DFT results

TaN(001)/m-HfO$_2$(001)/TaN(001) stack, added O atom (bonded to 5 Ta at 2.11 to 2.54 Å; in the electrode's outer plane) at O on N's site (in the electrode's outer plane) in a stack
functional: r2SCAN ΔSCF
remark: atoms' shifts narrowly missed their lab check; one small model of the interface; the stack has a lower, rebuilt form; the shift's zero is unsure by a few tenths of an eV
O 1s core-level shift relative to the mean binding energy 3 to 5.5 Å from the metal in defect-free monoclinic HfO$_2$(001): 0.02 eV

As dangling bond (backed by two Ga and one As) near the interface of Al2O3 on As-terminated GaAs(001), 1.2 Å into the GaAs from interface 1, the upper As-terminated (001) face of GaAs against Al2O3, total charge +1, reaction: As-H + H in a bond of the channel → bare As + H2
functional: HISS
remark: one path at one site in one model; the bonds that change differ from those named; an end point may not be fully relaxed; not checked against measurements
reactant-state energy relative to the separated neutral dangling bond, H$_2$ gas molecule and hole at the top of the GaAs valence band: -0.86 eV
relative energy of the final state (zero = isolated neutral dangling bond + H$_2$ gas + hole at E$_V$ of GaAs): 0.84 eV